DFT results

compound  system  theory  remark  result
reaction Ru(PhEt)(chd)* → Ru(cyclo[C(CHCH3)CHCHCHCHCH])(chd)* + H* on Ru(0001) precovered with 1.3 PhEt per nm²  1.59 nm² cell, PhEt: ethylbenzene, chd: 1,3-cyclohexadiene  rev-vdW-DF2  this method missed its lab check on clean surfaces' barriers; any barrier to entering the layer is left out  transition-state energy referenced to the vapour-phase reactant -0.90 eV
MoOCl4* dissociation to MoCl4* + O* on CH3/Mo(110) with 7.1 CH3 species/nm²  lateral cell area: 1.12 nm²  optB88-vdW//rev-vdW-DF2  the same calculation in rev-vdW-DF2 missed its lab check on clean surfaces' barriers; the barrier may be too high, as the path starts above the reactants' lowest state; the layer rearranges into a higher form than its reference, and a lower one may exist  transition-state energy referenced to the vapour-phase reactant -2.14 eV; ETS(covered) − ETS(clean), both relative to the gas phase 3.72 eV
the reaction CH2CHCHO* → CHCHCHO* + H* on Cu(111)  -  RPBE//rev-vdW-DF2  -  transition-state energy referenced to the vapour-phase reactant 1.55 eV
RhCl(PF3)2(a) → Rh(PF3)2(a) + Cl(a) on the Rh(111) surface with a preadsorbed chlorine density of 6.4 atoms/nm²  lateral cell area: 1.57 nm²  r2SCAN+rVV10//rev-vdW-DF2  the same calculation in rev-vdW-DF2 missed its lab check on clean surfaces' barriers; any barrier to entering the layer is left out; the slab's lower magnetic state isn't used  transition-state energy referenced to the vapour-phase reactant -1.67 eV
Al(CH3)3* → Al(CH3)2* + CH3* on CH3-precovered, Al-terminated θ-CuAl2(001) (4.1 CH3/nm²)  lateral cell area: 1.46 nm²  r2SCAN+rVV10//rev-vdW-DF2  the same calculation in rev-vdW-DF2 missed its lab check on clean surfaces' barriers; the saddle has no imaginary mode on a rigid slab; the surface itself rearranges  transition-state energy referenced to the vapour-phase reactant -1.10 eV; ETS(covered) − ETS(clean), both relative to the gas phase -0.06 eV
Si3H8* dissociation into SiH3SiH2SiH2* and H* on the Si-terminated C49-TiSi2(021) surface (a < c < b)  -  RPBE//rev-vdW-DF2  the barrier may be too low, as DFT didn't follow the whole path  transition-state energy referenced to the vapour-phase reactant 0.49 eV
the reaction Zn(C2H5)(hfac)* → Zn(C2H5)* + hfac* on Ir(111)  hfac: hexafluoroacetylacetonate  RPBE//rev-vdW-DF2  -  transition-state energy referenced to the vapour-phase reactant 0.34 eV
dissociation of SiH3OCH(CH2N(CH3)2)(CH3)* into dmap* and SiH3* on the Ni(111) surface  dmap: 1-dimethylamino-2-propoxide  RPBE//rev-vdW-DF2  the path may rise further; it probably has a faster way to split; only an estimate, as no saddle converged; further bonds break past the saddle  transition-state energy referenced to the vapour-phase reactant 0.36 eV
dissociation of adsorbed ScCl3 into adsorbed ScCl2 and Cl on Al/Sc-terminated Al3Sc(111) with 16.4 preadsorbed Al atoms per nm²  lateral cell area: 1.16 nm²  RPBE//rev-vdW-DF2  the barrier may be too high, as the path starts above the reactants' lowest state; the surface itself rearranges; the layer rearranges into a lower form than its reference  transition-state energy referenced to the vapour-phase reactant -0.82 eV; ETS(covered) − ETS(clean), both relative to the gas phase 0.29 eV
Al(CH2CHCH2)I2(ads) → Al(CH2CHCH2)I(ads) + I(ads) on NiAl(110) with mixed Al/Ni termination  -  rev-vdW-DF2  this method missed its lab check  transition-state energy referenced to the vapour-phase reactant -2.16 eV
splitting of Ni(PF3)4* into Ni(PF3)3* + PF3* on the mixed nickel/silicon-terminated NiSi(111) surface  -  RPBE//rev-vdW-DF2  -  transition-state energy referenced to the vapour-phase reactant 1.81 eV
SiClF3* dissociation to SiClF2* + F* on Si-terminated PtSi(011) (cell axes ordered b < a < c)  -  RPBE//rev-vdW-DF2  -  transition-state energy referenced to the vapour-phase reactant 1.20 eV
elementary step CH3CH(CH3)CH3* → CH3C(CH3)CH3* + H* on the Ru/Si-terminated (110) surface of RuSi in the CsCl structure type  -  RPBE//rev-vdW-DF2  -  transition-state energy referenced to the vapour-phase reactant 1.90 eV
SiF3CH3* → SiF2CH3* + F* on Si-terminated tetragonal MoSi2(112) with 14.5 F/nm² preadsorbed  lateral cell area: 1.24 nm²  rev-vdW-DF2  this method missed its lab check on clean surfaces' barriers; the layer has a lower arrangement that the search missed; the surface itself rearranges; counts from the reactant's rearranged layer; the top may be too high, as its layer is in a higher form than the reactant's; may include a further rebuilding of the surface  transition-state energy referenced to the vapour-phase reactant 2.06 eV; ETS(covered) − ETS(clean), both relative to the gas phase 1.37 eV
the reaction AlFI2* → AlFI* + I* on Al/Co-terminated CoAl(110)  -  rev-vdW-DF2  this method missed its lab check  transition-state energy referenced to the vapour-phase reactant -3.34 eV
formation of cyclo[C(CH3)CH2CH2CH2CH2]* and H* from cyclo[CH(CH3)CH2CH2CH2CH2]* on the Pt(111) facet  -  RPBE//rev-vdW-DF2  -  transition-state energy referenced to the vapour-phase reactant 1.52 eV
CH4(ads) → CH3(ads) + H(ads) on HfN(100) with mixed Hf/N termination  -  r2SCAN+rVV10//rev-vdW-DF2  the same calculation in rev-vdW-DF2 missed its lab check  transition-state energy referenced to the vapour-phase reactant 0.99 eV
the reaction CoCp2* → Co(cyclo[CCHCHCHCH])(Cp)* + H* on Co/Si-terminated CoSi(100) precovered with 20.5 Co per nm²  1.56 nm² cell  optB88-vdW//rev-vdW-DF2  the same calculation in rev-vdW-DF2 missed its lab check on clean surfaces' barriers  transition-state energy referenced to the vapour-phase reactant -1.12 eV; ETS(covered) − ETS(clean), both relative to the gas phase 0.06 eV
elementary step Si2H6* + * → SiH3SiH2* + H* on Mo3Si(110) with Si termination  -  rev-vdW-DF2  this method missed its lab check; the barrier may be too low, as DFT didn't follow the whole path  transition-state energy referenced to the vapour-phase reactant -1.39 eV
the reaction Co(tmeda)Cl2* → CoCl2* + tmeda* on Co(0001)  tmeda: tetramethylethylenediamine  r2SCAN+rVV10//rev-vdW-DF2  the same calculation in rev-vdW-DF2 missed its lab check; a lower path, on which other bonds change too, may exist; the barrier may be far too high, as the path may not begin at the reactant's lowest pose; it probably has a faster way to split; only an estimate, as no saddle converged  transition-state energy referenced to the vapour-phase reactant -1.33 eV
the reaction Si2Cl6* → 2 SiCl3* on Si-terminated NbSi2(10-12) precovered with 3.9 CH3O per nm²  1.53 nm² cell  optB88-vdW//rev-vdW-DF2  the same calculation in rev-vdW-DF2 missed its lab check on clean surfaces' barriers; the surface itself rearranges; the layer rearranges into a higher form than its reference, and a lower one may exist; only an estimate, as no saddle converged  transition-state energy referenced to the vapour-phase reactant -0.16 eV